First-principles data

Q: What does RPA@PBEsol//r²SCAN+rVV10 give for NH3(ads) on a-SiO2, OH site density 4.1 /nm² (molecular adsorption, coverage 0.69 nm⁻²) (remark: the same calculation in CCSD(T)-corrected RPA+rSE missed its lab check; one small patch, and a learned potential made the glass; the surface is metastable, as it has a lower form)?
A: The adsorption energy (negative if bound) is -0.72 eV.

Q: What does r²SCAN+rVV10 give for SnCl4 adsorbed on amorphous Al2O3 with 7.2 OH per nm² (coverage 0.90 per nm², intact) (remark: not checked against measurements; one small patch, and a learned potential made the glass; the surface is metastable, as it has a lower form)?
A: The adsorption energy (negative if bound) is -1.61 eV.

Q: What does rev-vdW-DF2//r²SCAN+rVV10 give for HBr adsorbed on Si0.5Ge0.5(100)-(2×1), with one H on each dimer atom (coverage 0.82 per nm², intact) (remark: not checked against measurements; one random arrangement of the alloy)?
A: The adsorption energy (negative if bound) is -0.19 eV.

Task: estimate the r²SCAN+rVV10 result for (3-aminopropyl)triethoxysilane adsorbed on β-Si3N4(0001) with 6.0 F and 6.0 NH per nm² (molecular adsorption, coverage 0.67 nm⁻²) (remark: not checked against measurements).
Answer: adsorption energy (negative if bound) -0.97 eV

Task: estimate the rev-vdW-DF2 result for Zr(NEtMe)4 adsorbed on bare Ru(0001) (coverage 0.63 per nm², intact) (remark: the same calculation in r2SCAN+rVV10 missed its lab check).
Answer: adsorption energy (negative if bound) -3.47 eV

Task: estimate the r²SCAN+rVV10 result for aniline adsorbed on fluorinated monoclinic HfO2(-111), with 18.3 F per nm² (molecular adsorption, coverage 0.76 nm⁻²) (remark: not checked against measurements; the surface is metastable, as it has a lower form; a bond of the surface opens).
Answer: adsorption energy (negative if bound) -1.57 eV

Q: What does rev-vdW-DF2 give for WCl5 adsorbed on bare Ir(111) (coverage 0.98 per nm², intact) (remark: the same calculation in r2SCAN+rVV10 missed its lab check)?
A: The adsorption energy (negative if bound) is -3.37 eV.

Q: What does ωB97M-V//r²SCAN+rVV10 give for XeF2 on the 2×1 Si(100) surface, each dimer half OH- and half H-terminated, with the OH ends all on one side of the row (molecular adsorption, coverage 0.85 nm⁻²) (remark: not checked against measurements; at best metastable, as a reacted form is lower in r2SCAN+rVV10)?
A: The adsorption energy (negative if bound) is -0.45 eV.

Task: estimate the r²SCAN+rVV10//rev-vdW-DF2 result for Al(CH3CH(CH2)CH3)Br2(ads) on Al3Sc(111) terminated by a mixed Al/Sc layer (remark: the same calculation in rev-vdW-DF2 missed its lab check).
Answer: adsorption energy (negative if bound) -2.15 eV and formation energy (against Al(s), HBr(g), CH4(g) and H2(g)) -1.52 eV

Task: estimate the rev-vdW-DF2//r²SCAN+rVV10 result for adsorbed SiF4 on hydroxylated anatase-TiO2(001), 4.7 terminal OH/nm² (molecular adsorption, coverage 0.78 nm⁻²) (remark: not checked against measurements; distant slab atoms move, so it may depend on the cell's size; the real surface's reconstruction is left out).
Answer: adsorption energy (negative if bound) -0.74 eV

Task: estimate the r²SCAN+rVV10 result for SiH3Cl/hydroxylated m-ZrO2(-111), bridging OH density 4.5 nm⁻² (molecular adsorption, coverage 0.75 nm⁻²) (remark: not checked against measurements; a bond of the surface opens).
Answer: adsorption energy (negative if bound) -1.61 eV

Task: estimate the HSE06-D3//r²SCAN+rVV10 result for SiF4 on F-terminated wurtzite ZnO(10-10), 11.9 F per nm² (molecular adsorption, coverage 0.75 nm⁻²) (remark: not checked against measurements; distant slab atoms move, so it may depend on the cell's size; the surface is metastable, as it has a lower form; a bond of the surface opens).
Answer: adsorption energy (negative if bound) -0.37 eV

Task: estimate the RPBE//rev-vdW-DF2 result for MoOCl4 adsorbed on Mo(110) already carrying 7.1 CH3 adsorbates per square nanometre (A = 1.12 nm²) (remark: the same calculation in rev-vdW-DF2 missed its lab check on clean surfaces; the layer rearranges into a higher form than its reference, and a lower one may exist).
Answer: adsorption energy (negative if bound) 0.04 eV

Task: estimate the ωB97M-V//r²SCAN+rVV10 result for SiMe3Cl adsorbed on Ge(100)-(2×1), with one OH and one H on each dimer, and every OH on the same side of the row (molecular adsorption, coverage 0.78 nm⁻²) (remark: not checked against measurements; at best metastable, as a reacted form is lower in r2SCAN+rVV10).
Answer: adsorption energy (negative if bound) -0.55 eV